Computed values

Q: What does PBEsol give for barium tin sulfide (BaSnS3) (R-3c)?
A: The modulus of rigidity (Hill average) is 12.23 GPa, the isotropic Young's modulus in the Voigt–Reuss–Hill (VRH) scheme is 34.45 GPa, the C11 is 95.39 GPa, the C12 is 62.17 GPa and the C13 is 42.93 GPa.

Q: What does OFR2 give for intermetallic LaRu (Pm-3m) (remark: doubtful)?
A: The Fermi-surface average of v_F is 6.212 10⁵ m/s.

Q: What does PBEsol give for barium tungsten selenide (BaW2Se6) (C2/m) (remark: doubtful)?
A: The average electron effective mass is 0.78 m_0.

Task: estimate the HSE06+D3 result for AlAsSiSe (P3m1).
Answer: theoretical band gap 1.70 eV

Task: estimate the r2SCAN result for Mg2SiSe4 (Fd-3m) (remark: doubtful).
Answer: ε_∞ (isotropic average) 7.109 and directionally averaged long-wavelength refractive index 2.666

Task: estimate the PBEsol result for BeCdZn2S4 (Cm).
Answer: m_h* (harmonic average over directions) 0.445 m_0, modulus of rigidity (Hill average) 32.24 GPa, isotropic Young's modulus in the Voigt–Reuss–Hill (VRH) scheme 84.72 GPa, isotropic Poisson ratio (VRH) 0.314 and longitudinal wave velocity of the polycrystalline aggregate 5.362 km s⁻¹

Task: estimate the HSE06 result for Ge2C3 (I-4m2) (on the lattice of Si2C3).
Answer: theoretical band gap 1.75 eV

Q: What does BEEF-vdW give for Ca2Pt2Ga (Immm) (on the lattice of Ca2Pt2Sn)?
A: The density of states N(E) averaged over approximately E_F ± 0.2 eV is 0.468 states/eV per atom.

Q: What does LDA give for K2BaO2 (P-3m1) (remark: doubtful: it includes the strain energy of another functional's geometry)?
A: The formation energy is -1.84 eV per atom.

Q: What does r2SCAN give for Rh4CuAl5 (P4/mmm)?
A: The room-temperature resistivity is 5.7 μΩ·cm.

Q: What does DD-r2SCANH give for gamma-CuBr?
A: The theoretical minimum direct band gap is 1.659 eV.
In the lab, CuBr (F-43m) shows a band gap of 2.94 eV (cubic, 300 K, direct).

Q: What does PET-OMAD-S (machine-learned potential) give for intermetallic Ti2MoAu (P4/mmm)?
A: The modulus of rigidity (Hill average) is 50.46 GPa, the isotropic Young's modulus in the Voigt–Reuss–Hill (VRH) scheme is 136.8 GPa, the C11 is 219.5 GPa, the C12 is 148.3 GPa, the C13 is 111.9 GPa and the C33 is 240.5 GPa.